DFT results

| formula | symmetry | system | experiment | method | remark | result |
|---|---|---|---|---|---|---|
| ordered Sn₀.₄Si₀.₁Ge₀.₅ | No. 44 | Sb_Sn (site 2 of 4), x_Sb = 25% | - | TPSS | - | density of states N(E) averaged over approximately EF ± 0.4 eV 0.252 states/eV per atom |
| wurtzite AlN | P63mc | (10-10) surface, 10.8 Å film | bulk AlN (wurtzite, P63mc): band gap = 6.2 eV (298 K) | r2SCAN+D3(BJ) | - | theoretical energy gap 3.2 eV |
| Zn₂CaAsSb | No. 156 | - | - | DFT (PBEsol) | without LO-TO splitting | highest phonon wavenumber at q = 0 (without LO–TO splitting) 202 cm-1 |
| ordered AlSb₀.₅As₀.₅ | No. 115 | - | - | HSE06@PBE | - | theoretical largest gap near EF 1.295 eV; theoretical gap between the highest occupied and lowest unoccupied levels 1.295 eV |